Relaxed structures from a DFT study of interstitial H near the interface of nitrided SiO2 on 4H-SiC(11-20)

They can include metastable forms and reference structures, such as a clean host or a free molecule. Learned potentials proposed many of the starting structures, and made any amorphous part.

A periodic cell (C68H5N12O60Si107, charge -1), relaxed in r2SCAN:
252
Lattice="10.6618 0 0 0 10.0772 0 0.2082 1.0451 27.3764" pbc="T T T"
Si 2.634 0.172 0.602
C 2.722 2.133 0.559
Si 0.945 2.883 0.637
Si 8.013 0.403 0.731
Si 9.949 5.388 0.683
Si 6.196 7.818 0.714
C 6.301 9.692 0.701
Si 6.265 2.856 0.783
N 0.875 4.647 0.845
Si 4.587 5.289 0.779
Si 0.933 7.844 0.772
N 1.003 9.608 0.846
N 7.852 2.154 0.904
N 6.211 4.609 0.893
N 4.621 7.042 0.901
N 10.007 7.14 0.894
C 0.039 2.13 2.129
C 8.932 4.67 2.12
C 7.203 7.174 2.15
C 3.617 9.662 2.125
Si 0.074 0.241 2.172
Si 5.374 0.266 2.203
C 5.345 2.149 2.242
Si 3.581 2.748 2.205
Si 8.909 2.78 2.177
C 3.581 4.645 2.216
Si 1.817 5.275 2.202
Si 7.163 5.286 2.2
C 1.873 7.156 2.216
Si 3.644 7.755 2.21
Si 8.978 7.801 2.182
C 8.96 9.703 2.155
Si 2.717 0.222 3.715
Si 8.068 0.252 3.739
C 2.692 2.121 3.724
C 8.062 2.155 3.747
Si 0.916 2.755 3.725
C 0.933 4.648 3.74
Si 9.82 5.286 3.732
C 9.828 7.187 3.746
Si 6.296 7.801 3.737
C 0.936 9.689 3.737
C 6.284 9.694 3.727
Si 6.269 2.77 3.766
C 6.284 4.664 3.756
Si 4.493 5.277 3.765
C 4.515 7.178 3.763
Si 0.955 7.796 3.757
Si 0.058 0.242 5.286
Si 5.392 0.243 5.277
C 0.047 2.135 5.271
C 5.379 2.138 5.287
Si 3.598 2.755 5.28
Si 8.936 2.767 5.294
C 3.603 4.644 5.287
C 8.939 4.656 5.273
Si 1.823 5.274 5.285
Si 7.165 5.285 5.295
C 1.839 7.173 5.283
C 7.173 7.18 5.274
Si 3.617 7.798 5.294
Si 8.948 7.802 5.29
C 3.611 9.688 5.262
C 8.942 9.692 5.275
C 2.713 2.135 6.818
C 8.047 2.145 6.827
Si 0.935 2.76 6.821
Si 6.271 2.767 6.828
C 0.939 4.647 6.809
C 6.278 4.655 6.826
Si 4.501 5.278 6.83
Si 9.825 5.281 6.839
C 4.502 7.176 6.825
C 9.833 7.178 6.817
Si 0.948 7.795 6.827
Si 6.278 7.801 6.818
C 0.945 9.685 6.823
C 6.275 9.691 6.81
Si 2.719 10.318 6.819
Si 8.053 10.329 6.823
C 7.166 7.178 8.345
C 5.379 2.138 8.352
C 10.708 2.126 8.35
Si 3.603 2.763 8.369
Si 8.938 2.779 8.377
C 3.611 4.65 8.352
C 8.95 4.662 8.381
Si 1.834 5.266 8.351
Si 7.177 5.282 8.372
C 1.837 7.169 8.351
Si 3.61 7.797 8.368
Si 8.94 7.804 8.354
C 3.608 9.688 8.356
C 8.938 9.692 8.352
Si 5.385 10.322 8.353
Si 10.714 10.319 8.371
C 0.969 4.594 9.84
C 2.718 2.128 9.911
C 8.037 2.132 9.903
Si 0.938 2.743 9.894
Si 6.264 2.77 9.893
C 6.257 4.656 9.892
Si 4.479 5.28 9.908
C 4.507 7.18 9.901
C 9.828 7.2 9.875
Si 0.952 7.803 9.896
Si 6.283 7.799 9.888
C 0.947 9.692 9.918
C 6.275 9.689 9.88
Si 2.725 10.318 9.912
Si 8.052 10.322 9.898
Si 9.882 5.302 9.998
C 10.703 2.13 11.441
C 5.378 2.155 11.423
C 8.865 4.6 11.447
C 3.585 4.671 11.437
Si 1.719 5.291 11.43
Si 7.136 5.275 11.437
H 10.722 5.864 11.423
C 1.862 7.201 11.418
C 7.172 7.18 11.415
Si 3.632 7.804 11.45
Si 8.962 7.809 11.428
C 8.934 9.7 11.443
Si 5.397 10.332 11.414
Si 8.907 2.741 11.463
Si 3.584 2.785 11.456
C 3.616 9.701 11.455
Si 10.715 10.314 11.477
Si 9.896 5.311 12.862
C 2.671 2.139 13.039
C 8.014 2.124 13.045
Si 0.894 2.716 13.023
Si 6.25 2.778 12.979
C 0.95 4.579 13.036
C 6.251 4.665 13.018
Si 4.465 5.289 12.988
C 4.551 7.174 13.016
C 9.874 7.203 12.98
Si 0.992 7.796 12.976
Si 6.315 7.795 12.975
C 6.29 9.694 12.953
Si 2.706 10.339 13.003
Si 8.066 10.305 13.016
C 0.95 9.684 13.083
N 2.011 7.103 14.246
N 10.568 2.001 14.332
N 5.224 2.143 14.26
N 3.502 4.63 14.33
N 7.312 7.145 14.282
Si 1.88 5.36 14.425
Si 8.926 7.825 14.446
N 8.997 9.591 14.364
Si 5.343 10.458 14.366
Si 8.992 2.788 14.529
Si 3.643 2.878 14.463
C 9.006 4.682 14.52
Si 7.255 5.378 14.45
Si 3.584 7.818 14.475
C 3.648 9.684 14.483
Si 10.588 10.334 14.561
H 3.135 10.043 15.385
O 6.335 10.117 15.589
H 8.41 2.288 15.797
O 6.468 4.932 15.804
O 0.918 5.176 15.757
O 9.627 7.118 15.764
Si 9.968 5.501 15.893
O 4.179 7.323 15.912
O 3.146 2.519 15.999
O 0.436 9.896 16.086
O 4.158 4.683 17.138
Si 5.745 5.047 17.217
Si 6.393 10.01 17.164
Si 3.337 3.321 17.407
O 9.527 5.054 17.401
Si 4.641 7.589 17.429
O 5.142 9.111 17.645
O 7.775 9.33 17.59
Si 0.529 9.969 17.71
O 6.418 1.398 17.799
O 5.842 6.559 17.774
O 0.39 1.439 18.137
O 1.905 3.577 18.088
O 6.409 3.996 18.248
O 1.952 9.431 18.268
O 4.22 2.501 18.509
O 3.432 7.33 18.475
O 10.082 9.145 18.582
Si 5.828 2.565 18.712
Si 0.944 2.663 19.01
Si 9.868 5.022 18.97
Si 8.526 9.28 19.009
O 0.429 6.046 19.308
Si 2.743 8.506 19.337
O 10.323 3.542 19.446
O 7.887 8.025 19.803
O 8.618 5.488 19.907
O 8.263 10.586 19.947
O 3.931 9.323 20.067
O 6.301 2.336 20.229
O 1.81 2.159 20.279
O 1.786 7.906 20.504
Si 0.658 6.784 20.733
Si 8.432 6.86 20.766
Si 7.202 1.207 20.959
O 9.899 7.397 21.235
Si 4.556 9.782 21.476
O 6.141 10.151 21.459
Si 2.347 1.835 21.75
O 3.741 1.04 21.856
O 1.036 5.706 21.893
O 7.464 6.623 22.032
O 8.053 1.96 22.121
O 1.171 0.975 22.474
O 4.304 8.583 22.534
O 2.644 3.169 22.626
O 9.684 4.112 22.642
O 7.003 4.217 22.941
Si 8.327 3.275 23.035
Si 0.181 5.155 23.157
Si 6.841 5.796 23.291
O 5.304 6.306 23.554
Si 4.94 7.883 23.84
O 10.176 6.366 23.966
O 6.394 8.532 24.054
Si 1.024 10.844 24.07
Si 2.316 3.395 24.195
O 1.204 4.549 24.244
O 10.136 10.718 24.439
O 1.915 9.59 24.519
O 8.588 2.788 24.566
O 7.69 5.985 24.667
O 1.646 2.062 24.82
O 8.886 8.261 25.042
O 7.561 10.526 25.006
O 3.603 3.748 25.086
Si 9.098 6.661 25.114
O 4.008 8.223 25.132
Si 8.895 1.334 25.194
Si 7.431 8.937 25.197
Si 2.852 9.175 25.771
Si 4.043 3.996 26.622
O 9.539 6.126 26.575
O 6.906 8.403 26.62
O 3.394 10.494 26.61
O 9.167 1.317 26.779
O 5.596 3.477 26.826
H 0.413 3.618 26.776
O 4.113 5.625 26.84
O 1.884 8.371 26.789
H 5.97 11.084 27.187

A periodic cell (C68H5N12O60Si107, charge +1), relaxed in r2SCAN:
252
Lattice="10.6618 0 0 0 10.0772 0 0.2082 1.0451 27.3764" pbc="T T T"
Si 2.629 0.173 0.591
C 2.719 2.133 0.558
Si 0.944 2.883 0.629
Si 8.011 0.403 0.719
Si 9.946 5.389 0.675
Si 6.191 7.819 0.703
C 6.297 9.692 0.697
Si 6.263 2.856 0.775
Si 4.582 5.289 0.77
Si 0.929 7.845 0.766
N 0.999 9.607 0.849
N 7.848 2.153 0.907
N 0.87 4.645 0.851
N 6.206 4.608 0.895
N 4.618 7.04 0.906
N 10.004 7.139 0.898
C 0.036 2.131 2.13
C 8.928 4.67 2.122
C 7.198 7.175 2.15
C 3.612 9.662 2.126
Si 0.069 0.242 2.164
Si 5.369 0.267 2.192
C 5.342 2.15 2.241
Si 3.577 2.747 2.194
Si 8.907 2.78 2.168
C 3.576 4.644 2.216
Si 1.814 5.276 2.197
Si 7.159 5.288 2.19
C 1.867 7.157 2.219
Si 3.638 7.756 2.201
Si 8.972 7.802 2.173
C 8.956 9.703 2.154
Si 2.713 0.221 3.703
Si 8.063 0.251 3.725
C 2.688 2.121 3.725
C 8.058 2.154 3.748
Si 0.913 2.755 3.715
C 0.928 4.647 3.747
Si 9.815 5.285 3.718
C 9.823 7.186 3.747
Si 0.95 7.797 3.748
Si 6.291 7.802 3.723
C 0.932 9.689 3.739
C 6.28 9.694 3.725
Si 6.265 2.77 3.755
C 6.278 4.663 3.756
Si 4.488 5.277 3.754
C 4.51 7.178 3.764
Si 0.054 0.243 5.275
Si 5.387 0.242 5.262
C 0.045 2.136 5.276
C 5.375 2.137 5.287
Si 3.594 2.753 5.267
Si 8.934 2.764 5.281
C 3.597 4.643 5.289
C 8.932 4.654 5.273
Si 1.82 5.275 5.278
Si 7.157 5.286 5.282
C 1.834 7.173 5.289
C 7.168 7.18 5.273
Si 3.612 7.8 5.282
Si 8.941 7.803 5.274
C 3.607 9.688 5.263
C 8.939 9.691 5.274
C 2.711 2.135 6.821
C 8.043 2.141 6.828
Si 0.936 2.759 6.81
Si 6.264 2.764 6.815
C 0.936 4.648 6.826
C 6.267 4.652 6.826
Si 4.489 5.278 6.818
Si 9.825 5.281 6.808
C 4.495 7.175 6.828
C 9.83 7.176 6.818
Si 0.944 7.8 6.814
Si 6.27 7.802 6.8
C 0.941 9.688 6.827
C 6.271 9.69 6.81
Si 2.716 10.319 6.806
Si 8.048 10.324 6.805
C 7.163 7.176 8.343
Si 8.936 7.803 8.33
Si 5.38 10.324 8.338
C 5.376 2.139 8.355
C 10.71 2.136 8.362
Si 3.599 2.76 8.359
Si 8.934 2.76 8.359
C 3.6 4.649 8.363
C 8.933 4.65 8.358
Si 1.825 5.277 8.355
Si 7.156 5.282 8.351
C 1.828 7.173 8.36
Si 3.605 7.801 8.355
C 3.603 9.69 8.359
C 8.939 9.69 8.354
Si 10.717 10.321 8.363
C 2.71 2.136 9.917
C 8.04 2.141 9.91
Si 0.931 2.751 9.902
Si 6.259 2.763 9.886
C 0.934 4.646 9.904
C 6.27 4.652 9.898
Si 4.492 5.277 9.892
Si 9.816 5.264 9.892
C 4.496 7.176 9.902
C 9.824 7.178 9.892
Si 0.96 7.805 9.887
Si 6.26 7.805 9.858
C 0.946 9.686 9.925
C 6.272 9.69 9.876
Si 2.725 10.319 9.905
Si 8.043 10.333 9.875
Si 8.84 7.867 11.319
C 5.383 2.147 11.425
C 10.706 2.121 11.45
C 3.621 4.655 11.439
Si 1.838 5.256 11.434
Si 7.145 5.271 11.434
C 1.846 7.176 11.436
C 7.143 7.176 11.406
Si 3.636 7.799 11.448
C 8.933 9.706 11.437
Si 5.397 10.324 11.409
Si 8.919 2.735 11.461
Si 3.593 2.761 11.457
C 8.924 4.636 11.455
C 3.612 9.694 11.458
Si 10.728 10.304 11.475
H 10.306 7.014 11.892
C 9.948 7.11 12.935
C 2.676 2.137 13.048
C 8.021 2.121 13.046
Si 0.901 2.702 13.02
Si 6.25 2.764 12.982
C 0.944 4.608 12.991
C 6.27 4.656 13.017
Si 9.845 5.191 12.99
Si 4.484 5.282 13
C 4.556 7.167 13.019
Si 1.09 7.809 13.035
Si 6.307 7.801 12.971
C 6.293 9.689 12.952
Si 2.726 10.335 13.015
Si 8.06 10.304 13.007
C 0.962 9.673 13.093
N 7.348 7.127 14.241
N 10.576 1.991 14.333
N 5.235 2.136 14.264
N 3.505 4.616 14.318
N 2.049 7.093 14.284
N 9.025 9.562 14.319
Si 1.901 5.35 14.431
Si 8.915 7.835 14.424
Si 5.361 10.452 14.387
Si 3.653 2.864 14.485
Si 7.24 5.364 14.468
Si 3.63 7.816 14.508
C 3.664 9.681 14.495
Si 8.989 2.739 14.555
C 8.995 4.645 14.567
Si 10.614 10.323 14.583
H 3.155 10.036 15.402
O 6.375 10.097 15.581
O 0.926 5.134 15.737
O 9.698 7.105 15.653
H 8.408 2.237 15.817
O 6.457 4.954 15.812
Si 9.992 5.49 15.92
O 4.244 7.309 15.914
O 3.151 2.515 16.005
O 0.437 9.877 16.09
O 4.162 4.675 17.129
Si 5.743 5.045 17.247
Si 6.417 10.01 17.171
Si 3.342 3.314 17.43
O 9.524 5.108 17.41
Si 4.66 7.592 17.455
O 5.157 9.117 17.629
O 7.8 9.332 17.587
Si 0.539 9.968 17.733
O 6.423 1.413 17.76
O 5.853 6.555 17.798
O 0.389 1.446 18.107
O 1.903 3.574 18.081
O 6.423 3.985 18.243
O 1.969 9.441 18.268
O 4.231 2.494 18.514
O 3.422 7.335 18.453
O 10.092 9.135 18.582
Si 5.841 2.554 18.72
Si 0.937 2.66 19.01
Si 9.866 5.034 18.998
Si 8.536 9.275 19.025
O 0.433 6.046 19.318
Si 2.751 8.507 19.348
O 10.306 3.537 19.413
O 7.886 8.016 19.795
O 8.61 5.491 19.915
O 8.272 10.585 19.946
O 3.962 9.297 20.059
O 6.317 2.319 20.225
O 1.796 2.15 20.271
O 1.785 7.911 20.5
Si 0.659 6.789 20.749
Si 8.427 6.865 20.782
Si 7.214 1.196 20.976
O 9.898 7.407 21.231
Si 4.564 9.775 21.479
O 6.15 10.14 21.461
Si 2.345 1.826 21.746
O 3.744 1.039 21.819
O 1.036 5.709 21.898
O 7.459 6.629 22.04
O 8.063 1.957 22.127
O 1.176 0.958 22.467
O 4.297 8.585 22.54
O 2.639 3.161 22.618
O 9.689 4.109 22.639
O 7.007 4.216 22.936
Si 8.331 3.276 23.04
Si 0.182 5.15 23.164
Si 6.834 5.791 23.297
O 5.298 6.302 23.556
Si 4.938 7.88 23.842
O 10.173 6.361 23.969
O 6.391 8.531 24.052
Si 1.021 10.835 24.065
Si 2.314 3.386 24.188
O 1.207 4.544 24.247
O 10.132 10.714 24.432
O 1.908 9.58 24.521
O 8.589 2.79 24.571
O 7.684 5.98 24.673
O 1.646 2.053 24.813
O 8.885 8.258 25.047
O 7.558 10.525 25.015
O 3.604 3.738 25.08
Si 9.093 6.658 25.112
O 4.009 8.218 25.139
Si 8.896 1.332 25.19
Si 7.43 8.935 25.193
Si 2.849 9.169 25.767
Si 4.041 3.993 26.609
O 9.533 6.122 26.577
O 6.903 8.398 26.619
O 3.39 10.489 26.613
O 9.172 1.317 26.779
O 5.593 3.474 26.826
H 0.403 3.616 26.775
O 4.107 5.621 26.84
O 1.887 8.366 26.796
H 5.967 11.083 27.181

A periodic cell (C68H5N12O60Si107, charge +1), relaxed in r2SCAN:
252
Lattice="10.6618 0 0 0 10.0772 0 0.2082 1.0451 27.3764" pbc="T T T"
Si 2.637 0.174 0.589
C 2.727 2.134 0.558
Si 0.952 2.884 0.626
Si 8.019 0.404 0.719
Si 9.953 5.39 0.674
Si 6.201 7.819 0.705
C 6.306 9.693 0.7
Si 6.271 2.857 0.774
Si 4.591 5.29 0.769
Si 0.938 7.846 0.765
N 1.008 9.609 0.85
N 7.855 2.154 0.909
N 0.878 4.647 0.85
N 6.215 4.609 0.896
N 4.628 7.041 0.908
N 10.013 7.139 0.904
C 0.044 2.132 2.129
C 8.937 4.672 2.123
C 3.621 9.663 2.126
Si 0.077 0.244 2.163
Si 5.378 0.268 2.193
C 5.35 2.151 2.243
Si 3.585 2.748 2.192
Si 8.915 2.781 2.168
C 3.585 4.646 2.216
Si 1.823 5.277 2.194
Si 7.168 5.289 2.191
C 1.878 7.158 2.218
C 7.208 7.176 2.154
Si 3.649 7.758 2.201
Si 8.982 7.803 2.178
C 8.965 9.704 2.157
Si 2.723 0.223 3.702
Si 8.072 0.252 3.727
C 2.697 2.122 3.724
C 8.066 2.154 3.749
Si 0.922 2.756 3.712
C 0.937 4.649 3.745
Si 9.824 5.285 3.718
Si 0.962 7.799 3.744
Si 6.302 7.803 3.727
C 0.942 9.691 3.738
C 6.29 9.694 3.728
Si 6.273 2.771 3.756
C 6.287 4.665 3.758
Si 4.497 5.278 3.753
C 4.522 7.179 3.765
C 9.836 7.187 3.755
Si 0.064 0.246 5.272
Si 5.398 0.244 5.266
C 0.052 2.138 5.272
C 5.383 2.139 5.288
Si 3.602 2.755 5.266
Si 8.941 2.764 5.281
C 3.606 4.646 5.288
C 8.94 4.655 5.273
Si 1.829 5.276 5.274
Si 7.165 5.286 5.284
C 1.848 7.174 5.284
C 7.181 7.181 5.28
Si 3.629 7.802 5.282
Si 8.952 7.805 5.281
C 3.618 9.69 5.264
C 8.949 9.691 5.279
C 2.717 2.139 6.819
C 8.048 2.135 6.827
Si 0.942 2.76 6.807
Si 6.269 2.764 6.819
C 0.942 4.65 6.821
C 6.274 4.654 6.827
Si 4.497 5.278 6.819
Si 9.831 5.277 6.808
C 4.518 7.176 6.829
C 9.845 7.176 6.84
Si 0.959 7.807 6.799
Si 6.293 7.805 6.81
C 0.95 9.692 6.823
C 6.281 9.69 6.816
Si 2.727 10.324 6.805
Si 8.055 10.322 6.81
C 8.928 4.637 8.345
C 1.857 7.174 8.328
Si 8.948 7.824 8.335
Si 5.39 10.329 8.346
C 5.379 2.143 8.356
C 10.712 2.139 8.355
Si 8.93 2.748 8.36
Si 3.604 2.765 8.359
C 3.604 4.654 8.361
Si 1.83 5.272 8.35
Si 7.157 5.279 8.358
C 7.193 7.178 8.368
Si 3.638 7.809 8.352
C 3.612 9.696 8.358
C 8.952 9.69 8.371
Si 0.063 10.332 8.356
Si 1.082 7.864 9.835
C 2.711 2.146 9.913
C 8.038 2.14 9.91
Si 0.93 2.751 9.901
Si 6.258 2.768 9.892
C 0.929 4.647 9.892
C 6.267 4.658 9.899
Si 9.796 5.194 9.884
Si 4.492 5.285 9.895
C 9.833 7.131 9.941
C 4.505 7.184 9.903
Si 6.276 7.811 9.888
C 0.948 9.706 9.916
C 6.274 9.695 9.884
Si 2.739 10.336 9.907
Si 8.045 10.33 9.901
H 10.501 7.013 10.821
C 10.697 2.132 11.441
C 5.377 2.156 11.426
C 8.909 4.637 11.449
C 3.613 4.666 11.435
Si 1.83 5.265 11.428
Si 7.133 5.283 11.445
C 1.842 7.19 11.402
C 7.138 7.185 11.429
C 8.926 9.706 11.447
Si 5.396 10.333 11.42
Si 8.908 2.74 11.47
Si 3.588 2.772 11.462
Si 3.638 7.811 11.456
Si 8.866 7.843 11.488
C 3.607 9.705 11.459
Si 10.713 10.315 11.486
C 8.01 2.134 13.05
C 2.659 2.155 13.041
Si 0.883 2.728 13.015
Si 6.239 2.778 12.989
C 0.92 4.637 12.973
C 6.255 4.668 13.021
Si 4.47 5.296 13.005
Si 9.829 5.284 12.967
C 4.535 7.18 13.024
C 9.867 7.183 12.953
Si 0.985 7.808 12.982
Si 6.294 7.808 13.001
C 6.282 9.7 12.961
Si 2.701 10.349 13.013
Si 8.055 10.313 13.033
C 0.943 9.688 13.079
N 1.998 7.113 14.23
N 10.566 2.013 14.326
N 5.213 2.15 14.261
N 3.478 4.634 14.312
N 7.312 7.146 14.284
Si 1.871 5.376 14.415
N 9.004 9.587 14.354
Si 5.337 10.465 14.388
Si 3.632 2.881 14.483
C 8.988 4.677 14.55
Si 7.228 5.383 14.478
Si 3.573 7.831 14.493
Si 8.922 7.828 14.459
C 3.638 9.696 14.49
Si 8.984 2.774 14.55
Si 10.595 10.339 14.58
H 3.127 10.053 15.395
O 6.349 10.119 15.585
O 0.908 5.158 15.728
O 9.643 7.116 15.749
H 8.403 2.277 15.815
O 6.446 4.925 15.81
Si 9.97 5.503 15.932
O 4.164 7.315 15.907
O 3.131 2.525 16.002
O 0.443 9.896 16.082
O 4.143 4.68 17.126
Si 5.725 5.046 17.239
Si 6.387 10.014 17.173
Si 3.322 3.321 17.428
O 9.523 5.053 17.413
Si 4.624 7.593 17.436
O 5.12 9.12 17.611
O 7.765 9.328 17.591
Si 0.528 9.971 17.726
O 6.401 1.414 17.772
O 5.832 6.566 17.76
O 0.381 1.445 18.116
O 1.885 3.578 18.084
O 6.397 3.996 18.254
O 1.954 9.435 18.266
O 4.211 2.501 18.514
O 3.41 7.329 18.462
O 10.072 9.138 18.564
Si 5.821 2.561 18.725
Si 0.93 2.658 19.018
Si 9.858 5.018 19
Si 8.52 9.274 19.016
O 0.42 6.04 19.314
Si 2.738 8.505 19.347
O 10.303 3.53 19.444
O 7.879 8.015 19.795
O 8.6 5.485 19.913
O 8.261 10.585 19.941
O 3.946 9.3 20.061
O 6.301 2.322 20.229
O 1.803 2.145 20.271
O 1.773 7.909 20.5
Si 0.65 6.783 20.743
Si 8.421 6.86 20.777
Si 7.205 1.197 20.97
O 9.89 7.397 21.233
Si 4.559 9.77 21.477
O 6.145 10.137 21.457
Si 2.347 1.825 21.745
O 3.743 1.034 21.831
O 1.033 5.703 21.893
O 7.454 6.624 22.039
O 8.055 1.953 22.124
O 1.175 0.962 22.468
O 4.299 8.579 22.539
O 2.644 3.161 22.617
O 9.685 4.105 22.639
O 7.004 4.212 22.941
Si 8.328 3.271 23.038
Si 0.182 5.146 23.159
Si 6.835 5.788 23.297
O 5.3 6.299 23.563
Si 4.941 7.877 23.841
O 10.178 6.357 23.969
O 6.394 8.53 24.055
Si 1.025 10.837 24.065
Si 2.317 3.386 24.186
O 1.207 4.54 24.244
O 10.138 10.711 24.439
O 1.914 9.581 24.521
O 8.591 2.785 24.57
O 7.687 5.979 24.673
O 1.653 2.053 24.816
O 8.89 8.256 25.046
O 7.563 10.522 25.023
O 3.606 3.741 25.081
Si 9.097 6.655 25.109
O 4.015 8.218 25.14
Si 8.9 1.33 25.19
Si 7.435 8.932 25.192
Si 2.856 9.169 25.764
Si 4.048 3.995 26.607
O 9.537 6.124 26.578
O 6.914 8.395 26.623
O 3.398 10.489 26.614
O 9.179 1.319 26.78
O 5.6 3.476 26.827
H 0.411 3.617 26.773
O 4.116 5.623 26.841
O 1.893 8.368 26.795
H 5.976 11.083 27.184
